Computed values

| compound | method | remark | result |
|---|---|---|---|
| Ru–ring bond cleavage in adsorbed Ru(cyclo[CCHCHCHCHCH]) on Ru(10-15), giving Ru* and cyclo[CCHCHCHCHCH]* | harmonic transition-state theory on rev-vdW-DF2 | this method missed its lab check on barriers; no saddle, and the path may rise further | log₁₀ of the forward rate constant kf (s⁻¹) at 200 °C 9.4; log₁₀ of the forward rate constant kf (s⁻¹) at 300 °C 9.9; log₁₀ of the forward rate constant kf (s⁻¹) at 400 °C 10.3; common logarithm of the rate constant of the back reaction in s⁻¹ per site, at 300 °C and unit coverages 9.3 |
| CH2* → CH* + H* on the Si-terminated Mo3Si(110) surface | harmonic transition-state theory on r²SCAN+rVV10//rev-vdW-DF2 | the same calculation in rev-vdW-DF2 missed its lab check on barriers | log₁₀ of the forward rate constant kf (s⁻¹) at 200 °C 8.0; log₁₀ of the forward rate constant kf (s⁻¹) at 300 °C 8.9; log₁₀ of the forward rate constant kf (s⁻¹) at 400 °C 9.5; common logarithm of the rate constant of the back reaction in s⁻¹ per site, at 300 °C and unit coverages 11.1 |
| surface step CCHCHCCHCHCH2CO* + O* → CCHCHCCHCHCHCO* + OH* on the (211) face of rhodium | harmonic transition-state theory on r²SCAN+rVV10//rev-vdW-DF2 | the same calculation in rev-vdW-DF2 missed its lab check on barriers; the slab's lower magnetic state isn't used | log10 of the forward rate coefficient in s⁻¹ per surface site at 200 °C, for unit coverages of the reactants -1.5; log10 of the forward rate coefficient in s⁻¹ per surface site at 300 °C, for unit coverages of the reactants 1.1; log10 of the forward rate coefficient in s⁻¹ per surface site at 400 °C, for unit coverages of the reactants 2.9; common logarithm of the rate constant of the back reaction in s⁻¹ per site, at 300 °C and unit coverages -2.1 |
| Ta(CH3)3Cl* → Ta(CH3)3* + Cl* on the Si-terminated TaSi2(10-12) surface | harmonic transition-state theory on optB88-vdW//rev-vdW-DF2 | the same calculation in rev-vdW-DF2 missed its lab check on barriers | log₁₀ of the forward rate constant kf (s⁻¹) at 200 °C 7.9; log₁₀ of the forward rate constant kf (s⁻¹) at 300 °C 8.6; log₁₀ of the forward rate constant kf (s⁻¹) at 400 °C 9.0 |
| surface step H2O* + Br* → HBr* + OH* on the (111) face of molybdenum | harmonic transition-state theory on r²SCAN+rVV10//rev-vdW-DF2 | the same calculation in rev-vdW-DF2 missed its lab check on barriers; the saddle is mainly another motion than the bond's breaking | log10 of the forward rate coefficient in s⁻¹ per surface site at 200 °C, for unit coverages of the reactants -4.6; log10 of the forward rate coefficient in s⁻¹ per surface site at 300 °C, for unit coverages of the reactants -1.7; log10 of the forward rate coefficient in s⁻¹ per surface site at 400 °C, for unit coverages of the reactants 0.4; common logarithm of the rate constant of the back reaction in s⁻¹ per site, at 300 °C and unit coverages 11.7 |
| reaction Ti(CH3CH(CH3)O)4* + H* → Ti(CH3CH(CH3)O)3* + CH3CH(CH3)OH* on N/Ti-terminated TiN(100) | harmonic transition-state theory on RPBE//rev-vdW-DF2 | the saddle is only one stage's, and another may be higher; DFT didn't follow the whole path | log10 of the forward rate coefficient in s⁻¹ per surface site at 200 °C, for unit coverages of the reactants 0.4; log10 of the forward rate coefficient in s⁻¹ per surface site at 300 °C, for unit coverages of the reactants 2.9; log10 of the forward rate coefficient in s⁻¹ per surface site at 400 °C, for unit coverages of the reactants 4.6; common logarithm of the rate constant of the back reaction in s⁻¹ per site, at 300 °C and unit coverages 4.7 |
| loss of one Cl atom from adsorbed AlH3Cl to the Ir(111) surface, leaving AlH3* and Cl* | harmonic transition-state theory on optB88-vdW//rev-vdW-DF2 | the same calculation in rev-vdW-DF2 missed its lab check on barriers; a bond is so stretched that an adsorbate may be little more than its pieces; the barrier may be far too high, as the path may not begin at the reactant's lowest pose | log₁₀ of the forward rate constant kf (s⁻¹) at 200 °C -0.7; log₁₀ of the forward rate constant kf (s⁻¹) at 300 °C 1.6; log₁₀ of the forward rate constant kf (s⁻¹) at 400 °C 3.2; common logarithm of the rate constant of the back reaction in s⁻¹ per site, at 300 °C and unit coverages 10.9 |
| loss of one H atom from adsorbed CH3N(C)CHCN(CH2)CH3 to the Co(0001) surface, leaving CH3N(C)CHCN(CH)CH3* and H* | harmonic transition-state theory on r²SCAN+rVV10//rev-vdW-DF2 | the same calculation in rev-vdW-DF2 missed its lab check on barriers; its magnetic state may differ from rev-vdW-DF2's | log₁₀ of the forward rate constant kf (s⁻¹) at 200 °C 8.6; log₁₀ of the forward rate constant kf (s⁻¹) at 300 °C 9.4; log₁₀ of the forward rate constant kf (s⁻¹) at 400 °C 10.0 |
| scission of chemisorbed RuH(PF3)2 into adsorbed RuH(PF3) and adsorbed PF3 on CsCl-type RuSi(110) with Ru/Si termination | harmonic transition-state theory on optB88-vdW//rev-vdW-DF2 | the same calculation in rev-vdW-DF2 missed its lab check on barriers | log₁₀ of the forward rate constant kf (s⁻¹) at 200 °C 2.6; log₁₀ of the forward rate constant kf (s⁻¹) at 300 °C 4.4; log₁₀ of the forward rate constant kf (s⁻¹) at 400 °C 5.6; common logarithm of the rate constant of the back reaction in s⁻¹ per site, at 300 °C and unit coverages 5.1 |
| loss of one H atom from adsorbed CHCCHO to the Cu(111) surface, leaving CHCCO* and H* | harmonic transition-state theory on r²SCAN+rVV10//rev-vdW-DF2 | the same calculation in rev-vdW-DF2 missed its lab check on barriers | log₁₀ of the forward rate constant kf (s⁻¹) at 200 °C 1.5; log₁₀ of the forward rate constant kf (s⁻¹) at 300 °C 3.7; log₁₀ of the forward rate constant kf (s⁻¹) at 400 °C 5.2; common logarithm of the rate constant of the back reaction in s⁻¹ per site, at 300 °C and unit coverages 5.1; log10 of the fraction of gas-phase collisions with the surface that lead to reaction at 300 °C 0.0 |
| dissociation of adsorbed cyclo[C(CH2CH3)(SiH2)CHCHCHCH] into adsorbed EtCp and SiH2 on the Si-terminated (111) surface of CoSi2 | harmonic transition-state theory on r²SCAN+rVV10//rev-vdW-DF2 | the same calculation in rev-vdW-DF2 missed its lab check on barriers | log₁₀ of the forward rate constant kf (s⁻¹) at 200 °C 8.3; log₁₀ of the forward rate constant kf (s⁻¹) at 300 °C 9.1; log₁₀ of the forward rate constant kf (s⁻¹) at 400 °C 9.7; common logarithm of the rate constant of the back reaction in s⁻¹ per site, at 300 °C and unit coverages 4.0 |
| reaction AlH2(Cp)* → AlH(Cp)* + H* on Al-terminated RuAl(100) | harmonic transition-state theory on RPBE//rev-vdW-DF2 | the saddle has no imaginary mode on a rigid slab | log₁₀ of the forward rate constant kf (s⁻¹) at 200 °C 3.9; log₁₀ of the forward rate constant kf (s⁻¹) at 300 °C 5.5; log₁₀ of the forward rate constant kf (s⁻¹) at 400 °C 6.6; common logarithm of the rate constant of the back reaction in s⁻¹ per site, at 300 °C and unit coverages 10.6; log10 of the fraction of gas-phase collisions with the surface that lead to reaction at 300 °C -0.1 |
| loss of one H atom from adsorbed CH2CCCHCHCH to the Al/Ir-terminated IrAl(110) surface, leaving CH2CCCHCHC* and H* | harmonic transition-state theory on RPBE//rev-vdW-DF2 | - | log₁₀ of the forward rate constant kf (s⁻¹) at 200 °C 5.5; log₁₀ of the forward rate constant kf (s⁻¹) at 300 °C 6.9; log₁₀ of the forward rate constant kf (s⁻¹) at 400 °C 7.9; common logarithm of the rate constant of the back reaction in s⁻¹ per site, at 300 °C and unit coverages 6.6 |
| AlH2–N(CH3)2 bond cleavage in adsorbed AlH2(N(CH3)2), leaving AlH2* and N(CH3)2*, on the Al/Rh-terminated (110) surface of RhAl | harmonic transition-state theory on rev-vdW-DF2 | this method missed its lab check on barriers | log₁₀ of the forward rate constant kf (s⁻¹) at 200 °C 2.0; log₁₀ of the forward rate constant kf (s⁻¹) at 300 °C 3.5; log₁₀ of the forward rate constant kf (s⁻¹) at 400 °C 4.6; common logarithm of the rate constant of the back reaction in s⁻¹ per site, at 300 °C and unit coverages 10.8; log10 of the fraction of gas-phase collisions with the surface that lead to reaction at 300 °C 0.0 |
| loss of one H atom from adsorbed SiH3Br to the W(110) surface, leaving SiH2Br* and H* | harmonic transition-state theory on r²SCAN+rVV10//rev-vdW-DF2 | the same calculation in rev-vdW-DF2 missed its lab check on barriers; it probably has a faster way to split | log₁₀ of the forward rate constant kf (s⁻¹) at 200 °C 12.9; log₁₀ of the forward rate constant kf (s⁻¹) at 300 °C 12.9; log₁₀ of the forward rate constant kf (s⁻¹) at 400 °C 12.9; common logarithm of the rate constant of the back reaction in s⁻¹ per site, at 300 °C and unit coverages 8.9; log10 of the fraction of gas-phase collisions with the surface that lead to reaction at 300 °C 0.0 |
| MoO(OH)Br2* → MoO2Br2* + H* on the Si-terminated (10-11) surface of hexagonal MoSi2 | harmonic transition-state theory on RPBE//rev-vdW-DF2 | - | log₁₀ of the forward rate constant kf (s⁻¹) at 200 °C 6.3; log₁₀ of the forward rate constant kf (s⁻¹) at 300 °C 7.4; log₁₀ of the forward rate constant kf (s⁻¹) at 400 °C 8.3; common logarithm of the rate constant of the back reaction in s⁻¹ per site, at 300 °C and unit coverages 1.8 |